Calculated properties

Formula & System & Method & Remark & Minimum bond distance r_min(Si–N) [Å] & Largest bonded Si–N distance [Å] & Surface–adsorbate Si–N bond length [Å] \\
\hline
amorphous Si₃N₄ (NH₂: 4.3 nm⁻², NH: 4.3 nm⁻²) & surface Si atom (bonded to 3 N, and to N of the adsorbate; 1.3 Å below the adsorbate-free surface's top heavy atom) beside intact adsorbed Mo(NMe2)4, coverage 0.86 per nm² & r2SCAN+rVV10 & one small patch, and a learned potential made the glass; the surface is metastable, as it has a lower form; partly dissociated, with a bond stretched by over 18%; a bond of the surface opens & 1.71 & 1.75 & 1.82 \\